crystal  functional  energy from the start [eV]
Si with 2 added Pt and 2 added H (configuration 507383)  Ours   (PBEsol)  -1.54